We ran r2SCAN on Sc3Cu2 (P4/mbm) and found that its Cu magnetic moment is 0.04 Bohr magnetons.
When MnNpF6 (Fm-3m) is calculated with r2SCAN+U, the Mn magnetic moment is 4.24 Bohr magnetons and the Np magnetic moment is 2.65 Bohr magnetons.